When a two-dimensional crystal of manganese cobalt selenide (MnCo$_2$Se$_6$) (space group C2/m) (2L) is calculated with MS-B86bl, the DOS near E$_F$ (about ±0.2 eV) is 0.390 states/eV per atom, the spin polarization near the Fermi level is 12.02 % and the maximum atom-resolved spin moment is 3.078 Bohr magnetons. When the cubic ZrN (001) surface (d$_{slab}$ = 6.8 Å) is calculated with PBEsol, the DOS near E$_F$ (about ±0.2 eV) is 0.321 states/eV per atom. We ran r2SCAN on the (010) surface plane of TaWMo$_3$ intermetallic (space group Cm) (d$_{slab}$ = 4.5 Å) and found that its DOS near E$_F$ (about ±0.2 eV) is 1.118 states/eV per atom. We ran r2SCAN on the (100) surface plane of magnesium lanthanum palladium silicide (MgLaPdSi$_2$) (space group I$\bar{4}$m2) (d$_{slab}$ = 8.3 Å) and found that its DOS near E$_F$ (about ±0.2 eV) is 0.506 states/eV per atom. When the (11$\bar{2}$0) surface plane of lanthanum scandium selenide (LaScSe$_2$) (space group R$\bar{3}$m) (d$_{slab}$ = 7.9 Å) is calculated with r²SCAN+D3(BJ)+SOC, the DOS near E$_F$ (about ±0.2 eV) is 0.678 states/eV per atom. We ran WC on the (110) surface of ScPd2Pb (space group Fm-3m) (9.3 Å film) and found that its DOS near E$_F$ (about ±0.2 eV) is 0.614 states/eV per atom. We ran PBEsol on the (10$\bar{1}$0) surface plane of barium iridium oxide (BaIrO$_3$) (space group P6$_3$mc) (d$_{slab}$ = 4.9 Å) and found that its DOS near E$_F$ (about ±0.2 eV) is 0.357 states/eV per atom. When the (10$\bar{1}$1) surface plane of Au$_2$AgSn$_4$ intermetallic (space group R$\bar{3}$m) (d$_{slab}$ = 3.9 Å) is calculated with LDA, the DOS near E$_F$ (about ±0.2 eV) is 0.524 states/eV per atom. We ran HSE12 on the (100) surface of Zr2PdAl2 (space group P4/mbm) (16.2 Å film) and found that its DOS near E$_F$ (about ±0.2 eV) is 0.179 states/eV per atom. When the In$_3$SbTe$_2$ (100) surface (space group Immm) (d$_{slab}$ = 4.3 Å) is calculated with r²SCAN+SOC (remark: doubtful), the DOS near E$_F$ (about ±0.2 eV) is 0.479 states/eV per atom. We ran r2SCAN on the (110) surface plane of FeIr$_2$Ni$_8$ intermetallic (space group C2/m) (d$_{slab}$ = 3.4 Å) and found that its DOS near E$_F$ (about ±0.2 eV) is 1.077 states/eV per atom, its spin polarization near the Fermi level is -66.75 % and its maximum atom-resolved spin moment is 3.241 Bohr magnetons. When Co$_4$Pt intermetallic (space group I4/m) is calculated with r2SCAN, the DOS near E$_F$ (about ±0.2 eV) is 0.944 states/eV per atom, the spin polarization near the Fermi level is -73.24 % and the maximum atom-resolved spin moment is 1.933 Bohr magnetons. We ran HSE06 on a (101) slab of Mg$_2$Y$_3$Sc intermetallic (approximately 14 Å in thickness, {301}-oriented in the parent tetragonal frame, lithium in place of the outermost magnesium) and found that its DOS near E$_F$ (about ±0.2 eV) is 0.869 states/eV per atom. When the (10-10) surface of Ta3Nb3Pt2 (space group R32) (6.3 Å film) is calculated with PBEsol, the DOS near E$_F$ (about ±0.2 eV) is 1.101 states/eV per atom. When the (101) surface of Zr2PdZn2 (space group P4/mbm) (10.0 Å film) is calculated with vdW-DF-C09, the DOS near E$_F$ (about ±0.2 eV) is 0.844 states/eV per atom. We ran HSE12s on Ni$_2$CuAl intermetallic (space group Pmmm) and found that its DOS near E$_F$ (about ±0.2 eV) is 0.229 states/eV per atom and its avg. Fermi velocity v$_F$ is 8.857 10⁵ m/s. We ran HSE06 on Sr4Cu2Al3 (space group C2/m) and found that its DOS near E$_F$ (about ±0.2 eV) is 0.510 states/eV per atom. When a (101) slab of MgZr$_2$Au$_3$ intermetallic (thickness ≈ 12 Å, indexed as {301} in the underlying tetragonal cell) is calculated with PBEsol, the DOS near E$_F$ (about ±0.2 eV) is 0.839 states/eV per atom. We ran r2SCAN on the ZrHfCN (100) surface (space group I$\bar{4}$m2) (d$_{slab}$ = 6.9 Å) (remark: doubtful) and found that its DOS near E$_F$ (about ±0.2 eV) is 0.265 states/eV per atom. We ran r2SCAN on Pd$_2$Bi intermetallic (space group P$\bar{6}$2m) and found that its DOS near E$_F$ (about ±0.2 eV) is 0.553 states/eV per atom. When Sc$_3$Ru$_2$Cu intermetallic (space group P4/mmm) is calculated with r²SCAN+rVV10, the DOS near E$_F$ (about ±0.2 eV) is 0.554 states/eV per atom. We ran PBEsol on the (110) surface plane of calcium gold aluminum silicide (Ca$_2$Au$_3$Al$_4$Si$_2$) (space group Cmmm) (d$_{slab}$ = 4.1 Å) (remark: doubtful) and found that its DOS near E$_F$ (about ±0.2 eV) is 0.534 states/eV per atom. We ran HSE06 on the (11$\bar{2}$0) surface plane of FeCo$_5$Pd$_2$ intermetallic (space group P3m1) (d$_{slab}$ = 3.8 Å) (remark: doubtful: the cells may be in different spin or electronic states, so their differences needn't come from the stated change) and found that its DOS near E$_F$ (about ±0.2 eV) is 0.165 states/eV per atom, its spin polarization near the Fermi level is 52.82 % and its maximum atom-resolved spin moment is 3.365 Bohr magnetons. When the (010) surface plane of scandium zirconium phosphide (Sc$_5$ZrP$_6$) (space group C2/m) (d$_{slab}$ = 11.1 Å) is calculated with vdW-DF-cx, the DOS near E$_F$ (about ±0.2 eV) is 0.260 states/eV per atom. When the (0001) surface plane of Pt$_3$In intermetallic (space group P6$_3$/mmc) (d$_{slab}$ = 9.2 Å) is calculated with LDA, the DOS near E$_F$ (about ±0.2 eV) is 1.137 states/eV per atom. We ran LDA on the (110) surface plane of IrCo$_2$Al intermetallic (space group P4/mmm) (d$_{slab}$ = 5.5 Å) (remark: doubtful) and found that its DOS near E$_F$ (about ±0.2 eV) is 1.671 states/eV per atom and its spin polarization near the Fermi level is -11.91 %. When the Pd$_3$AsSe (001) surface (space group C2/m) (d$_{slab}$ = 12.8 Å) is calculated with r2SCAN, the DOS near E$_F$ (about ±0.2 eV) is 0.587 states/eV per atom. We ran SOGGA on the (11$\bar{2}$0) surface plane of RuCu intermetallic (space group P$\bar{6}$m2) (d$_{slab}$ = 7.8 Å) (remark: doubtful) and found that its DOS near E$_F$ (about ±0.2 eV) is 1.321 states/eV per atom. We ran r²SCAN+rVV10 on the (010) surface plane of PdNiSn$_4$ intermetallic (space group P2$_1$/c) (d$_{slab}$ = 7.0 Å) (remark: doubtful: the cells may differ in a second way, such as a distortion that only some of them made, so their differences needn't come from the stated change) and found that its DOS near E$_F$ (about ±0.2 eV) is 0.280 states/eV per atom. We ran r²SCAN+SOC on the (100) surface plane of lanthanum gallium antimonide (La$_4$GaSb) (space group C2/c) (d$_{slab}$ = 4.1 Å) and found that its DOS near E$_F$ (about ±0.2 eV) is 1.508 states/eV per atom. We ran WC on AlSb (space group Cm) (remark: doubtful) and found that its DOS near E$_F$ (about ±0.2 eV) is 0.289 states/eV per atom. We ran MS-PBEl on the Si$_3$C (001) surface (space group Cmcm) (d$_{slab}$ = 6.6 Å) and found that its DOS near E$_F$ (about ±0.2 eV) is 0.526 states/eV per atom.